- NbWRu2O8 (P2/m), +1.6% biaxial strain in the (100) plane: DFT (PBE) volume 11.4 Å³/atom
- tetragonal LaC2: DFT (PBE) (remark: without LO-TO splitting) highest zone-center phonon 1646 cm-1